compound; symmetry; system; theory; remark; result
Ca4(CN2)N2; Pnma; Li on Ca's site, site 4c at 0.11 0.25 0.17; r2SCAN with HSE06 band edges; -; "transition level above valence band (+3/0) 0.51 eV; transition level below conduction band (+3/0) 2.28 eV; transition level above valence band (0/-1) 0.82 eV; transition level below conduction band (0/-1) 1.96 eV"
monoclinic Tm4O4(BO3)Cl; No. 14; chlorine on the oxygen site (Cl(O)), 4e (0.18, 0.12, 0.28); r2SCAN with HSE06 band edges; -; emission width at 300 K (hole capture at charge 0) 0.69 eV
hexagonal SrAgBi; No. 194; (10-10) surface, top layer a half-occupied layer of Sr, then AgBi; r2SCAN+rVV10; -; surface energy 1.0 J/m²
Ba2Ir3O10; C2/m; (001) surface, ending in half a plane of O over IrO2; DFT (r2SCAN); -; work function 4.9 eV
monoclinic InSb2S4Cl; No. 12; nitrogen substitutional on sulfur (N(S)), 4i, frac. coords. 0.4 0 0.98, growth conditions minimizing the defect's E_form; r2SCAN+rVV10 with HSE06 band edges; -; formation energy with Fermi level in mid gap 2.11 eV
rhombohedral BiCr3(BO3)4; No. 155; (11-23) surface, top layer a half-occupied layer of O, then a half-occupied layer of Cr, B, 2 O (out of 3 O), a half-occupied layer of O, O, a half-occupied layer of B, Cr, 2 O, 2 O, B (out of BO) and 2 Cr, from the bulk band edges; hybrid DFT (HSE06); -; ionization potential 6.9 eV
monoclinic Ge(TeO3)2; No. 14; promethium substitutional on tellurium (Pm(Te)), under the most favorable growth conditions for the defect; r2SCAN with HSE06 band edges; further charges may be stable; formation energy with Fermi level in mid gap 2.67 eV
monoclinic BaNi(SO4)2; No. 12; (1 1 -1) surface, top layer a half-occupied layer of BaO2, then SO; r2SCAN+U; -; surface energy 0.6 J/m²